Q: What does r²SCAN on r²SCAN+rVV10 geometries give for a surface W atom (bonded to 10 W, and to N of the adsorbate; 0.1 Å above the adsorbate-free surface's top heavy atom) beside intact adsorbed aniline on adsorbate-free W(110) (at a coverage of 0.88/nm²)?
A: The Bader charge of W (ground state) is 0.22 e and the Bader charge of W (with the core hole, counting its charge) is -0.37 e.